Computed values

According to r²SCAN, Li6AuCd5 (Immm) has an interband ε2 (0.5 eV) of 54, an interband ε2 (0.75 eV) of 29, an interband ε2 (1 eV) of 25, an interband ε2 (1.25 eV) of 24, an interband ε2 (1.5 eV) of 20 and an interband ε2 (2 eV) of 12.